Simulation summary

Compound, Space group, Functional, Result
SiN2S3O14, P321, rev-vdW-DF2, ρ_calc 2.07 g/cm³; energy above the convex hull of competing phases 50 meV atom⁻¹
rubidium palladium phosphide (RbPd2P2), P4/mmm, DFT-r2SCAN, ρ_calc 5.26 g/cm³; energy above the convex hull of competing phases 98 meV atom⁻¹; cohesive energy 3.63 eV atom⁻¹; total DOS at the Fermi energy 0.67 per eV per atom
LiCaPbInSe4, Imma, DFT-r2SCAN, ρ_calc 5.74 g/cm³; energy above the convex hull of competing phases 89 meV atom⁻¹; cohesive energy 3.56 eV atom⁻¹
LiAlSi3As4, Pmc21, r2SCAN+rVV10, ρ_calc 3.49 g/cm³; energy above the convex hull of competing phases 53 meV atom⁻¹; cohesive energy 3.84 eV atom⁻¹
terbium vanadium boride (TbVB4), Cmmm, DFT-r2SCAN, ρ_calc 6.96 g/cm³; energy above the convex hull of competing phases -11 meV atom⁻¹; total DOS at the Fermi energy 0.18 per eV per atom
Lu2O2(O2), C2/m, DFT-r2SCAN, ρ_calc 9.47 g/cm³; energy above the convex hull of competing phases 25 meV atom⁻¹; cohesive energy 6.53 eV atom⁻¹
Cu(CO)(N2)(BF4), Cm, r2SCAN+U+rVV10, ρ_calc 2.16 g/cm³; energy above the convex hull of competing phases 56 meV atom⁻¹
BaLaY3Si3O13, P21, DFT-r2SCAN, ρ_calc 5.00 g/cm³; energy above the convex hull of competing phases 18 meV atom⁻¹; cohesive energy 6.83 eV atom⁻¹